Calculated properties

| compound | space group | method | calculated energy band gap [eV] |
|---|---|---|---|
| Bi2ILuO4 | P4/mmm | DFT-r2SCAN | 1.81 |
| F6MoRb2V | Fm-3m | DFT-PBE | 0.00 |
| barium lanthanum indate | P2_1 | DFT-r2SCAN | 3.42 |
| Sr2Hf2Ta2O11 | C2/c | DFT-HSE06 | 5.06 |